{"compound": "W6ReMo", "space_group": "P-4m2", "system": "1 + 1 superlattice", "method": "DFT-r2SCAN", "calculated E_g [eV]": 0.0}
{"compound": "Sb2SSeTe", "system": "sheet, two layers, turned 180°, Te over Sb", "method": "PBEsol+D3(BJ)", "remark": "doubtful", "EA [eV]": 5.4}
{"compound": "Cd3HgSe2Te2", "space_group": "P3m1", "method": "PBEsol0", "calculated E_g [eV]": 1.0}
{"compound": "VGeSi", "space_group": "F222", "method": "optB88-vdW", "electronic density of states near the Fermi level (within about 0.4 eV) [states/eV per atom]": 0.568}
{"compound": "MgCu2Si", "space_group": "P63/mmc", "method": "DFT-PBEsol", "electronic density of states near the Fermi level (within about 0.4 eV) [states/eV per atom]": 0.204}
{"compound": "Y4SbBi3", "space_group": "Pm-3m", "method": "DFT-PBE", "calculated E_g [eV]": 0.0}
{"compound": "Mg3In3Si2", "space_group": "Pm", "method": "RPBE", "E_f [eV/atom]": 0.1}
{"compound": "NiClBr", "system": "sheet", "method": "PBE+D3(BJ)", "maximum atom-resolved spin moment [μB]": 1.443}
{"compound": "Ti2MoWSe2S2", "space_group": "P3m1", "system": "2 + 2 superlattice", "method": "DFT-PBE", "E_f [eV/atom]": -0.6}
{"compound": "Ta2MoWN4", "space_group": "P-6m2", "system": "1 + 1 superlattice", "method": "PW91", "electronic density of states near the Fermi level (within about 0.4 eV) [states/eV per atom]": 0.422}
{"compound": "HfVAl2Sb2", "space_group": "F222", "method": "DFT-PBE", "E_f [eV/atom]": -0.1}
{"compound": "Al2SeS", "system": "sheet, two layers, turned 180°, Se over S", "method": "r²SCAN+D4", "EA [eV]": 4.0}